Q: What does r²SCAN give for the (100) surface of Sc2Pd2Sn (P4/mbm) (11.2 Å film)?
A: The surface energy γ is 1.44 J/m².

Task: estimate the PET-OMat-S (machine-learned potential) result for Al1 Cs6 Sb3(010) surface (P2<sub>1</sub>/m) (9.7 Å slab).
Answer: surface energy γ 0.17 J/m²

Task: estimate the r²SCAN result for the (010) surface of Cd3Hg2S2Te3 (Cm) (4.4 Å film).
Answer: surface energy γ 0.20 J/m²

Q: What does r²SCAN give for the (001) facet of sanguite (potassium trichloridocuprate(II)) (8.6 Å slab) (remark: not the ground state; doubtful: it includes the strain energy of another functional's geometry)?
A: The surface energy γ is 0.41 J/m².

Q: What does SevenNet-0 (machine-learned potential) give for Mg3 Pd1(11-20) surface (P6<sub>3</sub>/mmc) (9.2 Å slab)?
A: The surface energy γ is 0.66 J/m².

Task: estimate the SevenNet-l3i5 (machine-learned potential) result for C1 Ga1 Mo2(11-20) surface (R3m) (7.5 Å slab).
Answer: surface energy γ 2.15 J/m²

Task: estimate the PET-OMat-S (machine-learned potential) result for Al1 Au2 Mg1 Zn1(11-20) surface (P3m1) (4.4 Å slab).
Answer: surface energy γ 0.77 J/m²

Q: What does r²SCAN give for As2 F2 O1 Sr2 Ti2(100) surface (I4/mmm) (6.0 Å slab)?
A: The surface energy γ is 1.21 J/m².

Task: estimate the PBEsol result for Ag8 P1(100) surface (I4/mmm) (8.6 Å slab).
Answer: surface energy γ 1.05 J/m²

Q: What does PBEsol give for C1 Cr3(010) surface (Pnma) (9.9 Å slab)?
A: The surface energy γ is 3.77 J/m².

Task: estimate the mBEEF result for strontium trisulfide(100) surface (P-42<sub>1</sub>m) (16.6 Å slab) (remark: doubtful: it includes the strain energy of another functional's geometry).
Answer: surface energy γ 0.32 J/m²

Task: estimate the PBEsol result for Gd2 O5 Zr1(001) surface (Cmcm) (16.3 Å slab).
Answer: surface energy γ 1.24 J/m²

Q: What does r2SCAN+rVV10 give for Co1 Sn4(100) surface (P4/nbm) (9.3 Å slab) (remark: doubtful: it includes the strain energy of another functional's geometry)?
A: The surface energy γ is 1.05 J/m².

Task: estimate the r2SCAN+SOC result for the (101) surface of BaSr2In3 (P4/mmm) (7.7 Å film).
Answer: surface energy γ 0.67 J/m²

Task: estimate the PBEsol result for the (100) surface of Cu2GeSSe2 (Cmc21) (5.8 Å film).
Answer: surface energy γ 0.27 J/m²

Q: What does PET-OMat-S (machine-learned potential) give for the (110) surface of RuCoCu2 (P4/mmm) (7.1 Å film)?
A: The surface energy γ is 1.98 J/m².

Q: What does EAM (force field) give for the (100) surface of PtPd6Au2 (C2/m) (8.3 Å film)?
A: The surface energy γ is 1.64 J/m².

Task: estimate the PET-OMat-S (machine-learned potential) result for Fe2 Ni1 Pt1(100) surface (I-4m2) (7.3 Å slab).
Answer: surface energy γ 2.21 J/m²

Q: What does r2SCAN+SOC give for the (010) surface of Y5ZrSb6 (C2/m) (6.4 Å film) (remark: doubtful: it includes the strain energy of another functional's geometry)?
A: The surface energy γ is 1.18 J/m².

Task: estimate the r²SCAN result for ordered Hf<sub>0.5</sub>Ti<sub>0.5</sub>S<sub>2</sub>(100) surface (P2<sub>1</sub>) (11.6 Å slab).
Answer: surface energy γ 0.53 J/m²

Task: estimate the HSE06 result for Mo4 V5(110) surface (I4/mmm) (12.9 Å slab) (remark: doubtful: it includes the strain energy of another functional's geometry).
Answer: surface energy γ 2.97 J/m²

Task: estimate the r2SCAN+rVV10 result for Al3 Co1(0001) surface (P6<sub>3</sub>/mmc) (7.5 Å slab).
Answer: surface energy γ 1.90 J/m²

Task: estimate the r²SCAN result for C3 Hf1 Nb1 V1(11-20) surface (P3m1) (4.7 Å slab).
Answer: surface energy γ 3.47 J/m²

Task: estimate the BEEF-vdW result for the (10-10) surface of CoPt (P-3m1) (9.2 Å film) (remark: doubtful: it includes the strain energy of another functional's geometry).
Answer: surface energy γ 1.72 J/m²

Q: What does r2SCAN+SOC give for Hg1 S3 Sn2(100) surface (I4/mmm) (3.9 Å slab) (remark: doubtful: it includes the strain energy of another functional's geometry)?
A: The surface energy γ is 0.14 J/m².

Q: What does HISS+SOC give for Ir2 La1 Sb1 Sn1(100) surface (P4/nmm) (6.6 Å slab) (remark: doubtful: it includes the strain energy of another functional's geometry)?
A: The surface energy γ is 1.33 J/m².

Task: estimate the HSE06 result for the (001) surface of IrPt8 (I4/mmm) (5.8 Å film) (remark: doubtful: it includes the strain energy of another functional's geometry).
Answer: surface energy γ 2.08 J/m²

Q: What does HSE06 give for the (001) surface of CaCoGa4 (Pmma) (13.5 Å film) (remark: doubtful: it includes the strain energy of another functional's geometry)?
A: The surface energy γ is 1.03 J/m².

Task: estimate the HSE06 result for Hf2 Te1(100) surface (C2/m) (22.6 Å slab) (remark: doubtful: it includes the strain energy of another functional's geometry).
Answer: surface energy γ 0.88 J/m²

Q: What does PBEsol give for Mg1 Rh1 Sb1(110) surface (F-43m) (8.7 Å slab)?
A: The surface energy γ is 1.06 J/m².

Task: estimate the PBEsol result for Fe5 O8(110) surface (C2/m) (14.3 Å slab).
Answer: surface energy γ 1.14 J/m²

Q: What does r²SCAN give for the (101) surface of NbAu4 (I4/mmm) (8.6 Å film)?
A: The surface energy γ is 1.41 J/m².